Computed values

Crystal  Symmetry  Case  Method  Remark  Result  observed
MgMnMo2N4 (11-20)  P-3m1  5.7 Å film  GGA-PBEsol  -  electronic density of states near the Fermi level (within about 0.2 eV) 0.569 states/eV per atom; spin polarization near EF -26.27 %  -
ordered InTe0.5Se0.5  R3m  -  r2SCAN+D3(BJ)  -  length of lattice vector a 4.171 angstrom; length of lattice vector c 26.10 angstrom  -
WSTe  P3m1  As on the Te site (site 1 of 4), 1 in 12  r2SCAN+D3(BJ)  doubtful  electronic density of states near the Fermi level (within about 0.4 eV) 0.174 states/eV per atom  -
Cu2Al3  P-3m1  Ge on the Al site (11-fold site), under +1.6% of biaxial strain in the (0001) plane, 1 in 27  r²SCAN  -  substitutional energy 1.0 eV  -
Al2CTe (11-20)  R3m  7.3 Å film  GGA-PBE  -  E_vac − E_VBM 4.6 eV  -
RbFeCl3 (10-10)  P63/mmc  12.2 Å film  r²SCAN  -  highest spin moment of any atom 3.548 Bohr magnetons  -
AlBP2  P-4m2  -  B3LYP  -  calculated widest gap in the density of states around EF 2.046 eV; calculated energy gap between occupied and unoccupied states 2.046 eV  -
InAlO3  C2/m  neutral In monovacancy, 30-atom cell, from the pure elements  GGA-PBE  doubtful: it includes the strain energy of another functional's geometry  E_f 8.5 eV  -
beta-cobalt (001)  -  8.7 Å film  GGA-PBEsol  -  surface energy per unit area 3.0 J/m²  Co (Fm-3m): mean surface energy 2.282 J/m² (high temperature, near melting point)
AgAl (001)  I41/amd  6.3 Å film  GGA-PBE  doubtful  electronic density of states near the Fermi level (within about 0.2 eV) 0.433 states/eV per atom  -
corundum-type titanium(III) oxide  -  neutral Ti self-interstitial, 40-atom cell  LDA  doubtful  electronic density of states near the Fermi level (within about 0.4 eV) 0.577 states/eV per atom  -
ordered MoS0.5Te1.5  P3m1  neutral Te monovacancy (site 1 of 3), 24-atom cell, from the pure elements  GGA-PBEsol  doubtful: it includes the strain energy of another functional's geometry  E_f 2.8 eV  -